Calculations on Gd₁₅MoO₂₄ (space group R-3, #148) with HSE06 yield a largest atomic magnetic moment of 6.87 μ_B, a magnetisation μ0M of 0.00 T and an energetic preference for ferromagnetism over the lowest-lying alternative ordering of -5 meV per magnetic atom. With r2SCAN+U+rVV10, we obtain for CuMoO₄-III a largest atomic magnetic moment of 0.72 μ_B, a magnetisation μ0M of 0.00 T and an energetic preference for ferromagnetism over the lowest-lying alternative ordering of -12 meV per magnetic atom. With r²SCAN, we obtain for Fe₁₄BeZn (space group P4/mmm, #123) a largest atomic magnetic moment of 2.82 μ_B, a magnetisation μ0M of 2.29 T, an absolute value of the spin polarization at EF of 52 % and an energetic preference for ferromagnetism over the lowest-lying alternative ordering of 34 meV per magnetic atom. With r²SCAN, we obtain for Hf₂CuBeAl₂ (space group C2/m, #12) (remark: the magnetic order is undecided) a largest atomic magnetic moment of 0.40 μ_B, a magnetisation μ0M of 0.18 T, an absolute value of the spin polarization at EF of 16 % and an energetic preference for ferromagnetism over the lowest-lying alternative ordering of 2 meV per magnetic atom. With r2SCANh, we obtain for LiNb8O16 (space group P-1) (remark: the magnetic order is undecided) a largest atomic magnetic moment of 0.18 μ_B and a magnetisation μ0M of 0.04 T. With r2SCAN+rVV10, we obtain for HgZn₃₇MnPtTe₄₀ (space group Pm, #6) (remark: the magnetic order is undecided) a largest atomic magnetic moment of 4.33 μ_B, a magnetisation μ0M of 0.02 T, an absolute value of the spin polarization at EF of 39 % and an energetic preference for ferromagnetism over the lowest-lying alternative ordering of -13 meV per magnetic atom. Calculations on CaTi₆O₁₂ (space group C2/m, #12) with r²SCAN yield a largest atomic magnetic moment of 0.37 μ_B and a magnetisation μ0M of 0.00 T. Calculations on Sc3Mn4Fe14In4Sn14 (space group Amm2) with r²SCAN yield a largest atomic magnetic moment of 3.43 μ_B and an energetic preference for ferromagnetism over the lowest-lying alternative ordering of -6 meV per magnetic atom. With r²SCAN, we obtain for Sr8Ca8Y7Ru8O45(BO3) (space group P1) a largest atomic magnetic moment of 1.60 μ_B, a magnetisation μ0M of 0.00 T and an energetic preference for ferromagnetism over the lowest-lying alternative ordering of -28 meV per magnetic atom. With r²SCAN, we obtain for CsTi3O6 (space group C2/m) (remark: the magnetic order is undecided) a largest atomic magnetic moment of 0.26 μ_B, a magnetisation μ0M of 0.08 T, an absolute value of the spin polarization at EF of 100 % and an energetic preference for ferromagnetism over the lowest-lying alternative ordering of 0.0 meV per magnetic atom. Calculations on Mn₂FeGaAl₂ (space group Amm2, #38) with r²SCAN yield a largest atomic magnetic moment of 3.26 μ_B, a magnetisation μ0M of 0.00 T, an absolute value of the spin polarization at EF of 0.00 % and an energetic preference for ferromagnetism over the lowest-lying alternative ordering of -68 meV per magnetic atom. With r2SCAN+U, we obtain for Al2Mo2O8(AsO4) (space group C2/c) (remark: the magnetic order is undecided) a largest atomic magnetic moment of 0.19 μ_B, a magnetisation μ0M of 0.04 T and an energetic preference for ferromagnetism over the lowest-lying alternative ordering of 0.0 meV per magnetic atom. With r2SCAN+rVV10, we obtain for Ge2Ru2O9 (space group Cm) a largest atomic magnetic moment of 1.08 μ_B, a magnetisation μ0M of 0.00 T and an energetic preference for ferromagnetism over the lowest-lying alternative ordering of -145 meV per magnetic atom. Calculations on CsScReIr₄Ge₂ (space group P4/mmm, #123) with r²SCAN yield a largest atomic magnetic moment of 0.82 μ_B, a magnetisation μ0M of 0.00 T, an absolute value of the spin polarization at EF of 0.00 % and an energetic preference for ferromagnetism over the lowest-lying alternative ordering of -40.7 meV per magnetic atom. Calculations on Zn₃₀GeTe₂₄S₅ (space group C2, #5) with HSEsol (remark: the magnetic order is undecided) yield a largest atomic magnetic moment of 0.33 μ_B and a magnetisation μ0M of 0.01 T. Calculations on ZrNbTe₄ (space group P2/m, #10) with r2SCAN+D4 (remark: the magnetic order is undecided) yield a largest atomic magnetic moment of 0.29 μ_B, a magnetisation μ0M of 0.00 T, an absolute value of the spin polarization at EF of 0.00 % and an energetic preference for ferromagnetism over the lowest-lying alternative ordering of -1 meV per magnetic atom.